a-SiO2 substrate with 4.1 Si-CH3 sites per square nanometre, MoOCl4 adsorbed, 1.45 nm² cell by optB88-vdW//r2SCAN+rVV10 (remark: not checked against measurements; one patch of a glass that a learned potential made; the slab may have a lower form) -> ΔE_ads for the molecularly adsorbed state (negative = stable) -0.82 eV
clean ruthenium (0001) surface, NH3 adsorbed on a full inhibitor layer of bis(dimethylamino)dimethylsilane (bound by SiMe2(NMe2)2 → SiC6H17N2* + ½ H2; 1.9 per nm²), 1.57 nm² cell by RPBE//r2SCAN+rVV10 (remark: r2SCAN+rVV10 missed its lab check on layers' densities and losses; the reference surface relaxed to a lower form) -> ΔE_ads for the molecularly adsorbed state (negative = stable) 0.34 eV
clean tungsten (110) surface, (diisopropylamino)silane adsorbed on a full inhibitor layer of aniline (bound by aniline → C6H6N* + ½ H2; 2.0 per nm²), 1.48 nm² cell by rev-vdW-DF2//r2SCAN+rVV10 (remark: not checked against measurements) -> ΔE_ads for the molecularly adsorbed state (negative = stable) -3.19 eV
clean (100) surface of TiN, benzaldehyde adsorbed, 1.16 nm² cell by optB88-vdW//r2SCAN+rVV10 (remark: not checked against measurements) -> ΔE_ads for the molecularly adsorbed state (negative = stable) -2.06 eV